Simulation summary

Q: What does r2SCAN give for monoclinic intermetallic Pd6CuZn3 (#11)?
A: The average net Bader charge per Pd atom is -0.30 e, the average net Bader charge per Cu atom is 0.23 e and the average net Bader charge per Zn atom is 0.52 e.

Task: estimate the r2SCAN result for tetragonal intermetallic Zr2PtGa2 (#127).
Answer: average net Bader charge per Zr atom 1.47 e, average net Bader charge per Pt atom -1.71 e and average net Bader charge per Ga atom -0.62 e

Q: What does r2SCAN give for cubic tantalum aluminum silicide Ta6AlSi (#200)?
A: The average net Bader charge per Ta atom is 0.17 e, the average net Bader charge per Al atom is 0.19 e and the average net Bader charge per Si atom is -1.22 e.

Task: estimate the r2SCAN result for tetragonal lanthanum platinum indium silicide La2Pt4InSi3 (#115).
Answer: average net Bader charge per La atom 1.66 e, average net Bader charge per Pt atom -1.42 e, average net Bader charge per In atom 0.56 e and average net Bader charge per Si atom 0.61 e

Task: estimate the r2SCAN result for MgAg2Zn2 (P4/mbm).
Answer: average net Bader charge per Mg atom 1.46 e, average net Bader charge per Ag atom -0.74 e and average net Bader charge per Zn atom 0.01 e

Task: estimate the r2SCAN result for monoclinic scandium chloride Sc7Cl10 (#12).
Answer: average net Bader charge per Sc atom 1.17 e and average net Bader charge per Cl atom -0.77 e

Task: estimate the r2SCAN result for RhIr2Al3 (P4/mmm).
Answer: average net Bader charge per Rh atom -2.01 e, average net Bader charge per Ir atom -2.34 e and average net Bader charge per Al atom 2.23 e

Task: estimate the r2SCAN result for tetragonal samarium osmium silicide SmOsSi3 (#107).
Answer: average net Bader charge per Sm atom 1.62 e, average net Bader charge per Os atom -2.32 e and average net Bader charge per Si atom 0.23 e

Q: What does r2SCAN give for monoclinic yttrium iron selenide Y3FeSe (#11)?
A: The average net Bader charge per Y atom is 1.17 e, the average net Bader charge per Fe atom is -1.72 e and the average net Bader charge per Se atom is -1.60 e.

Q: What does r2SCAN give for orthorhombic intermetallic Mg6In5Ga (#65)?
A: The average net Bader charge per Mg atom is 1.45 e, the average net Bader charge per In atom is -1.45 e and the average net Bader charge per Ga atom is -1.42 e.

Q: What does r²SCAN+rVV10 give for tetragonal calcium lanthanum arsenide CaLa2As2 (#127)?
A: The average net Bader charge per La atom is 1.36 e and the average net Bader charge per As atom is -1.78 e.

Q: What does r²SCAN+rVV10 give for Ca3Pd2Bi3 (Cmcm)?
A: The average net Bader charge per Ca atom is 1.39 e, the average net Bader charge per Pd atom is -0.93 e and the average net Bader charge per Bi atom is -0.77 e.

Q: What does r2SCAN give for rhombohedral Na3PSe3S (#161)?
A: The average net Bader charge per Na atom is 0.86 e, the average net Bader charge per P atom is 0.80 e, the average net Bader charge per Se atom is -0.80 e and the average net Bader charge per S atom is -0.99 e.

Q: What does r2SCAN give for cubic yttrium cobalt germanide Y3Co4Ge4 (#217)?
A: The average net Bader charge per Y atom is 1.63 e, the average net Bader charge per Co atom is -0.40 e and the average net Bader charge per Ge atom is -0.82 e.

Q: What does r2SCAN give for orthorhombic intermetallic Mn3Fe13 (#38)?
A: The average net Bader charge per Mn atom is 0.24 e and the average net Bader charge per Fe atom is -0.06 e.

Task: estimate the r2SCAN result for tetragonal yttrium iron iridium silicide Y2FeIrSi2 (#115).
Answer: average net Bader charge per Y atom 1.57 e, average net Bader charge per Fe atom -0.22 e, average net Bader charge per Ir atom -2.08 e and average net Bader charge per Si atom -0.41 e